Simulation summary

chalcopyrite ZnGeAs2 (I-42d), (110) surface, 4.1 Å film by GGA-PBEsol => ionization energy 5.38 eV
TeCrO6 (Pm, #6), sheet, layer count 1 by PBE+D3(BJ) (remark: doubtful) => ionization energy 7.95 eV
NaSnP (P63mc, #186), (11-20)-oriented surface, 5.9 Å thick layer by PBE0@PBE => ionization energy 4.84 eV
Al2PBr, sheet by GGA-PBEsol => ionization energy 4.81 eV
ordered Ga0.5Al0.5P0.75As0.25 (Cm, #8), (0 1 0)-oriented surface, 9.8 Å thick layer by r²SCAN+rVV10 => ionization energy 5.68 eV
Zn2PI (P3m1, #156), (11-20)-oriented surface, 8.1 Å thick layer by GGA-PBE => ionization energy 5.37 eV
ScAlN2 (P4/mmm), (110) surface, 4.3 Å film by HSEsol => ionization energy 4.27 eV
antifluorite Mg2Pb, (1 1 1)-oriented surface, 12.0 Å thick layer by r²SCAN => ionization energy 3.39 eV
CsNa2BO3 (Pmmn, #59), (1 0 0)-oriented surface, 5.9 Å thick layer by PBE+D3(BJ) => ionization energy 2.74 eV
InGaNSb (P3m1, #156), (11-20)-oriented surface, 7.7 Å thick layer by GGA-PBEsol => ionization energy 4.55 eV
α-quartz SiO2 (P3121), (0001) surface, 12.7 Å film by r²SCAN => ionization energy 8.74 eV; vs expt.: SiO2 (amorphous): ionisation energy = 9.4 eV
WMoO6 (Pmn21), sheet, 1 layer by GGA-PBE (remark: doubtful) => ionization energy 8.15 eV
GaP, (11-20) film, ~8 Å thick, outermost P replaced by As by GGA-PBEsol => ionization energy 5.35 eV
CsKMnH6 (F-43m), (110) surface, 9.0 Å film by GGA-PBEsol => ionization energy 4.99 eV
rock-salt PbSe (Fm-3m), (110) surface, 8.7 Å film by r²SCAN => ionization energy 4.90 eV
rutile GeO2, (1 0 0)-oriented surface, 11.1 Å thick layer by PBE+D3 => ionization energy 8.34 eV